| Crystal | Method | Orientationally averaged effective hole mass (harmonic average) [m_e] |
|---|---|---|
| LT-hafnium molybdate | TM | 2.826 |